Simulation summary

a Ba6NiAu(10-10) slab (P-31c, no. 163) (13.3 Å thick film) was studied in MS1, where its work function φ equals 2.3 eV.

Within HSEsol, an ordered InAs0.5Sb0.5(1 0 0) slab (C2/m, no. 12) (13.5 Å thick film) is found to have a work function φ of 4.2 eV.